Computed values

formula & space group & method & result \\
\hline
In4Al2As3Sb3 & P3m1 & PET-MAD-S 1.6 (machine-learned potential) & elastic stiffness constant C44 23.03 GPa; VRH Poisson's ratio 0.292; Vickers hardness HV from an empirical formula 3.791 GPa; longitudinal wave speed cL in a polycrystal 4.068 km/s; transverse wave speed cT in a polycrystalline solid 2.205 km/s; Debye characteristic temperature from elastic data 236.9 K \\
Si7Sn3 & R3m & GFN1-xTB (tight binding) & elastic stiffness constant C44 23.26 GPa; VRH Poisson's ratio 0.318; Vickers hardness HV from an empirical formula 4.132 GPa; longitudinal wave speed cL in a polycrystal 5.274 km/s; transverse wave speed cT in a polycrystalline solid 2.727 km/s; Debye characteristic temperature from elastic data 311.1 K \\
W3Mn & Fm-3m & HSE06 hybrid DFT & elastic stiffness constant C44 105.2 GPa; largest atomic spin magnetic moment 3.636 μ_B; VRH Poisson's ratio 0.327; longitudinal wave speed cL in a polycrystal 4.701 km/s; transverse wave speed cT in a polycrystalline solid 2.382 km/s; Debye characteristic temperature from elastic data 319.2 K \\
AlInTe4Zn & I-4 & PET-MAD-S 1.6 (machine-learned potential) & elastic stiffness constant C44 27.23 GPa; VRH Poisson's ratio 0.234; longitudinal wave speed cL in a polycrystal 3.239 km/s; transverse wave speed cT in a polycrystalline solid 1.908 km/s; Debye characteristic temperature from elastic data 196.7 K \\
CuIrZn4 & P4/mmm & PET-OMAD-S (machine-learned potential) & elastic stiffness constant C44 20.25 GPa; VRH Poisson's ratio 0.399; longitudinal wave speed cL in a polycrystal 3.856 km/s; transverse wave speed cT in a polycrystalline solid 1.578 km/s; Debye characteristic temperature from elastic data 211.4 K \\
LiPdRhZn & F-43m & DFT (PBEsol) & elastic stiffness constant C44 79.59 GPa; VRH Poisson's ratio 0.330; longitudinal wave speed cL in a polycrystal 4.880 km/s; transverse wave speed cT in a polycrystalline solid 2.460 km/s; Debye characteristic temperature from elastic data 350.2 K \\
O2Sb2Se & I4/mmm & SevenNet-0 (machine-learned potential) & elastic stiffness constant C44 10.54 GPa; VRH Poisson's ratio 0.360 \\
BaBiCaF & P4/nmm & SevenNet-l3i5+D3(BJ) (machine-learned potential) & elastic stiffness constant C44 2.84 GPa; VRH Poisson's ratio 0.440; longitudinal wave speed cL in a polycrystal 2.511 km/s; transverse wave speed cT in a polycrystalline solid 0.823 km/s; Debye characteristic temperature from elastic data 88.36 K \\